| formula | system | theory | CBM depth below vacuum [eV] |
|---|---|---|---|
| tetradymite-type Sb2SeTe2 | 2D slab, 1 layer | HSE | 4.14 |